{"formula": "rhombohedral Sc2AsSe", "sg": "R-3m, No. 166", "xc": "GGA-PBEsol", "resistivity at 300 K of a square wire 8 nm wide [μΩ cm]": 35.2}
{"formula": "ScBeSi", "sg": "P63/mmc", "xc": "GGA-PBEsol", "resistivity at 300 K of a square wire 8 nm wide [μΩ cm]": 28.9}
{"formula": "orthorhombic Sc3P2S", "sg": "Immm, No. 71", "xc": "GGA-PBEsol", "resistivity at 300 K of a square wire 8 nm wide [μΩ cm]": 24.3}
{"formula": "rhombohedral ordered Hf0.5Zr0.5N", "sg": "R-3m, No. 166", "xc": "GGA-PBEsol", "resistivity at 300 K of a square wire 8 nm wide [μΩ cm]": 20.6}
{"formula": "monoclinic Rh8ZnGeSi2", "sg": "Pm, No. 6", "xc": "GGA-PBEsol", "resistivity at 300 K of a square wire 8 nm wide [μΩ cm]": 62.0}
{"formula": "fluorite-type CuAl2", "sg": "Fm-3m, No. 225", "xc": "GGA-PBEsol", "resistivity at 300 K of a square wire 8 nm wide [μΩ cm]": 13.3}
{"formula": "C14 Laves phase ScTc2", "sg": "P63/mmc, No. 194", "xc": "GGA-PBEsol", "resistivity at 300 K of a square wire 8 nm wide [μΩ cm]": 73.4}
{"formula": "orthorhombic MoRuB4", "sg": "Pmmn, No. 59", "xc": "GGA-PBEsol", "resistivity at 300 K of a square wire 8 nm wide [μΩ cm]": 10.7}
{"formula": "monoclinic Na4Pd2O", "sg": "C2/c, No. 15", "xc": "GGA-PBEsol", "resistivity at 300 K of a square wire 8 nm wide [μΩ cm]": 55.6}
{"formula": "rhombohedral Ca4Sc3N5", "sg": "R-3m, No. 166", "xc": "GGA-PBEsol", "resistivity at 300 K of a square wire 8 nm wide [μΩ cm]": 25.7}
{"formula": "rhombohedral Ir3Bi2S2", "sg": "R-3m, No. 166", "xc": "GGA-PBEsol", "resistivity at 300 K of a square wire 8 nm wide [μΩ cm]": 58.2}
{"formula": "rhombohedral Sc3B4O", "sg": "R-3m, No. 166", "xc": "GGA-PBEsol", "resistivity at 300 K of a square wire 8 nm wide [μΩ cm]": 31.6}
{"formula": "TiV2C3", "sg": "P-3m1", "xc": "GGA-PBEsol", "resistivity at 300 K of a square wire 8 nm wide [μΩ cm]": 48.2}
{"formula": "Zr5AlSi2N", "sg": "C2/c", "xc": "GGA-PBEsol", "resistivity at 300 K of a square wire 8 nm wide [μΩ cm]": 115.6}
{"formula": "Sc2AsS", "sg": "R-3m", "xc": "GGA-PBEsol", "resistivity at 300 K of a square wire 8 nm wide [μΩ cm]": 36.3}
{"formula": "orthorhombic CsTi4Ge4Te4", "sg": "Cmmm, No. 65", "xc": "GGA-PBEsol", "resistivity at 300 K of a square wire 8 nm wide [μΩ cm]": 28.6}